Task: estimate the HSE06 result for H_i defect in amorphous In-Ga-Zn oxide, cation ratio In:Ga:Zn = 5:1:6 (averaged across samples, E_F at the CBM, relative to half the H2 energy) (remark: a learned potential made the glass; the activation energy is too high, to judge by measurements).
Answer: sum of the lowest formation energy and the long-range migration barrier, charge +1 -0.08 eV

Task: estimate the HSE06 (relaxed in HSE06) result for H interstitial in an amorphous In-Ga mixed oxide (In:Ga = 1:2 by moles of metal) (model 8 (180 atoms/cell), Fermi level at E_C, reservoir ½H2) (remark: a learned potential made the glass; the activation energy is too high, to judge by measurements).
Answer: sum of the lowest formation energy and the long-range migration barrier, charge +1 0.59 eV

Task: estimate the DD-PBE0 result for low-density a-InGaZnO4 (5.24 g/cm³) with interstitial H (model 3 (168 atoms/cell), Fermi level at E_C, reservoir ½H2) (remark: a learned potential made the glass; the activation energy is too high, to judge by measurements).
Answer: sum of the lowest formation energy and the long-range migration barrier, charge +1 0.54 eV

Q: What does HISS give for interstitial H in amorphous In-Ga-Sn oxide (In:Ga:Sn = 4:1:1) (155-atom sample no. 4, Fermi level at the conduction band minimum, against ½H2) (remark: a learned potential made the glass; the activation energy is too high, to judge by measurements on In-Ga-Zn oxides)?
A: The sum of the lowest formation energy and the long-range migration barrier, charge +1 is 0.45 eV.

Task: estimate the DD-PBE0 result for H interstitial in an amorphous In-Si mixed oxide (In:Si = 5:1 by moles of metal) (model 4 (155 atoms/cell), Fermi level at E_C, reservoir ½H2) (remark: a learned potential made the glass; the activation energy is too high, to judge by measurements on In-Ga-Zn oxides).
Answer: sum of the lowest formation energy and the long-range migration barrier, charge +1 0.49 eV